Computed values

| formula | symmetry | system | method | remark | result | experimental value |
|---|---|---|---|---|---|---|
| rock-salt SnTe | Fm-3m | +1.5% [111] uniaxial strain | PBEsol | - | reflectance at 589 nm 72.83 %; refractive index at 589 nm 3.182; extinction coefficient at 589 nm 5.417; refractive index at 193 nm 1.476; extinction coefficient at 193 nm 2.123 | unstrained SnTe (Fm-3m): refractive index 6.5 |
| HfZr2NbO8 | I4/mmm | - | TASK | doubtful: a missing or small moment may come from starting with too little spin, or none | reflectance at 589 nm 13.32 %; refractive index at 589 nm 2.149; extinction coefficient at 589 nm 0.023; refractive index at 193 nm 2.898; extinction coefficient at 193 nm 0.603 | - |
| VInO3 | P6_3/mmc | - | PBEsol | - | reflectance at 589 nm 16.41 %; refractive index at 589 nm 2.354; extinction coefficient at 589 nm 0.118; refractive index at 193 nm 1.820; extinction coefficient at 193 nm 1.270 | - |
| PdAuSn | F-43m | on the lattice of AgAuSn | r²SCAN | - | reflectance at 589 nm 58.24 %; refractive index at 589 nm 1.405; extinction coefficient at 589 nm 2.770; refractive index at 193 nm 1.112; extinction coefficient at 193 nm 1.695 | - |
| Sn2BiAsSe2S3 | Cm | - | LDA | - | reflectance at 589 nm 57.47 %; refractive index at 589 nm 3.700; refractive index at 193 nm 1.113; extinction coefficient at 193 nm 1.740 | - |
| TiTa2MoO6 | R3 | - | r²SCAN | - | reflectance at 589 nm 41.43 %; refractive index at 589 nm 3.132; extinction coefficient at 589 nm 2.077; refractive index at 193 nm 2.049; extinction coefficient at 193 nm 0.786 | - |
| SiH4 | C2/c | - | r²SCAN0 | doubtful: the result may owe much to the strain of another method's geometry | reflectance at 589 nm 4.396 %; refractive index at 589 nm 1.531; refractive index at 193 nm 1.706 | - |
| Ba4WSnO8 | P4/mmm | - | mBEEF | - | reflectance at 589 nm 6.566 %; refractive index at 589 nm 1.643; extinction coefficient at 589 nm 0.220; refractive index at 193 nm 2.252; extinction coefficient at 193 nm 0.484 | - |